Simulation summary

With HSE06-D3(BJ)//r²SCAN+rVV10, we obtain for the etch step (*NH)(*O)SiF2 + HCl(g) → (*NH)SiClF2 + *OH (HCl breaking the Si-O back bond; once the site has reacted with 1 HF) on Si2N2O (amorphous, surface groups per nm²: 1.7 NH2, 3.4 OH, 3.4 NH) (Si centre, initial d(Si–F) = 1.58, 1.60 Å, d(Si–O) = 1.62 Å, d(Si–N) = 1.68 Å, breaking the bond initially 1.62 Å long, 1.18 nm² cell) (remark: its edge-sharing tetrahedra may be unusually reactive; one patch of a glass that a learned potential made; one site of one small amorphous model; the surface is metastable, as it has a lower form) a computed gap of the thin slab with its surface states (with the products adsorbed) of 5.29 eV.

Calculations on the reaction O-SiCl3* + H2O + pyridine → O-SiCl2(OH)* + pyridine·HCl (co-reactant's ligand exchange; following O-H* + SiCl4 → O-SiCl3* + HCl; the grafted Si is bonded to one O of the surface) on α-cristobalite SiO2(101) surface with 4.9 single silanol groups/nm² (A_cell = 1.63 nm²) with HSE06-D3(BJ)//r²SCAN+rVV10 yield a computed gap of the thin slab with its surface states (before the step) of 7.69 eV, a highest occupied level of the slab (before the step, relative to vacuum) of -9.15 eV, a lowest unoccupied level of the slab (before the step, relative to vacuum) of -1.46 eV, a computed gap of the thin slab with its surface states (after the step, with any gaseous product gone) of 7.51 eV, a highest occupied level of the slab (after the step, with any gaseous product gone, relative to vacuum) of -8.71 eV and a lowest unoccupied level of the slab (after the step, with any gaseous product gone, relative to vacuum) of -1.20 eV.

Calculations on the etch step (*N)2(*NH)Si(CF3) + HF(g) + H2O(g) → (*N)2SiF(CF3) + *NH2 + H2O(g) (HF breaking the Si-N back bond (to *NH), with H2O as the proton's relay) on β-Si3N4(0001) with 6.0 NH2 and 6.0 NH per nm² (1.50 nm² cell) with HSE06-D3(BJ)//r²SCAN+rVV10 yield a computed gap of the thin slab with its surface states (before the step) of 4.50 eV, a highest occupied level of the slab (before the step, relative to vacuum) of -5.23 eV and a lowest unoccupied level of the slab (before the step, relative to vacuum) of -0.74 eV.

Calculations on the etch step (*Ge)GeH3 → *GeH + GeH2(g) (GeH2 leaving; once the site has reacted with 2 H2) on hydrogen-terminated germanium (110) with one Ge-H bond per top-layer atom (A_cell = 1.36 nm²) with HSE06-D3(BJ)//r²SCAN+rVV10 (remark: its k-points omit Γ, so the gap may be too wide; may include the relief of strain in an etched pit) yield a computed gap of the thin slab with its surface states (after the step, with any gaseous product gone) of 2.52 eV, a highest occupied level of the slab (after the step, with any gaseous product gone, relative to vacuum) of -5.24 eV and a lowest unoccupied level of the slab (after the step, with any gaseous product gone, relative to vacuum) of -2.72 eV.

Calculations on the etch step (*Si)(*SiH)Si(OH)2 + HF(g) → (*Si)SiF(OH)2 + *SiH2 (HF breaking the Si-Si chain bond; once the site has reacted with 1 H2O) on hydrogen-terminated silicon (110) with one Si-H bond per top-layer atom (A_cell = 1.25 nm²) with HSE06-D3(BJ)//r²SCAN+rVV10 (remark: its k-points omit Γ, so the gap may be too wide) yield a computed gap of the thin slab with its surface states (before the step) of 2.48 eV, a highest occupied level of the slab (before the step, relative to vacuum) of -5.43 eV, a lowest unoccupied level of the slab (before the step, relative to vacuum) of -2.95 eV, a computed gap of the thin slab with its surface states (at the transition state) of 2.43 eV and a computed gap of the thin slab with its surface states (with the products adsorbed) of 2.47 eV.

Calculations on the etch step *OH + *OH → *O + H2O(g) (H2O forming from OH and a neighbouring OH; once the site has reacted with 2 HF) on pristine amorphous Al2O3 (at a site with one O that starts bonded to H at 0.97, Al at 1.86 and Al at 1.87 Å, whose 0.97 Å bond breaks, 1.11 nm² cell) with HSE06-D3(BJ)//r²SCAN+rVV10 (remark: one patch of a glass that a learned potential made) yield a computed gap of the thin slab with its surface states (at the transition state) of 5.48 eV, a computed gap of the thin slab with its surface states (after the step, with any gaseous product gone) of 5.36 eV, a highest occupied level of the slab (after the step, with any gaseous product gone, relative to vacuum) of -8.30 eV and a lowest unoccupied level of the slab (after the step, with any gaseous product gone, relative to vacuum) of -2.94 eV.

Calculations on the etch step *GaCl2 + Cl2(g) → *GaCl2-Cl + Cl (on 1 P), where Cl is shared with Ga (Cl2 splitting its Cl-Cl bond; once the site has reacted with 2 Cl2) on bare GaP(110) (1.25 nm² cell) with HSE06-D3(BJ)//r²SCAN+rVV10 (remark: its k-points omit Γ, so the gap may be too wide) yield a computed gap of the thin slab with its surface states (before the step) of 2.27 eV, a highest occupied level of the slab (before the step, relative to vacuum) of -6.66 eV, a lowest unoccupied level of the slab (before the step, relative to vacuum) of -4.38 eV and a computed gap of the thin slab with its surface states (with the products adsorbed) of 2.34 eV.

With HSE06-D3(BJ)//r²SCAN+rVV10, we obtain for the reaction O-H* + AlMeCl2 → O-AlCl2* + CH4 (first ligand exchange) on hydroxylated monoclinic HfO2(-111), with 2.3 terminal OH and 2.3 bridging OH per nm² (1.31 nm² cell) a computed gap of the thin slab with its surface states (before the step) of 5.93 eV, a highest occupied level of the slab (before the step, relative to vacuum) of -7.75 eV, a lowest unoccupied level of the slab (before the step, relative to vacuum) of -1.82 eV, a computed gap of the thin slab with its surface states (at the transition state) of 5.29 eV, a computed gap of the thin slab with its surface states (after the step, with any gaseous product gone) of 5.97 eV and a highest occupied level of the slab (after the step, with any gaseous product gone, relative to vacuum) of -8.03 eV.

Calculations on the reaction CH3(g) + H* → CH4(g) (abstraction by a radical) at a surface Ge atom next to Si on H-covered Si(001)-2×1 (2.36 nm² cell) with HSE06-D3(BJ)//r²SCAN+rVV10 (remark: its k-points omit Γ, so the gap may be too wide) yield a computed gap of the thin slab with its surface states (before the step) of 2.42 eV, a highest occupied level of the slab (before the step, relative to vacuum) of -5.61 eV, a lowest unoccupied level of the slab (before the step, relative to vacuum) of -3.20 eV, a computed gap of the thin slab with its surface states (at the transition state) of 2.41 eV, a computed gap of the thin slab with its surface states (after the step, with any gaseous product gone) of 1.39 eV and a highest occupied level of the slab (after the step, with any gaseous product gone, relative to vacuum) of -5.27 eV.

With HSE06-D3(BJ)//r²SCAN+rVV10, we obtain for the etch step *Ga + *NH2 + HF(g) → *Ga-F + NH3(g) (HF turning NH2 into NH3; once the site has reacted with 1 HF) on GaN(10-10), with one NH2 on each top Ga and one H on each top N (0.99 nm² cell) (remark: the saddle covers only a later part of the step; the saddle may be that of another motion) a computed gap of the thin slab with its surface states (at the transition state) of 3.48 eV.

Calculations on the reaction AsH3(g) → AsH2* + H* (dissociative adsorption) at the two atoms of one dimer (bare As and bare As) on clean AlAs(001) in its c(4×4)-β reconstruction (the block's centre dimer, cell area 1.28 nm²) with HSE06-D3(BJ)//r²SCAN+rVV10 (remark: its k-points omit Γ, so the gap may be too wide; other bonds change too) yield a computed gap of the thin slab with its surface states (with the products adsorbed) of 1.13 eV.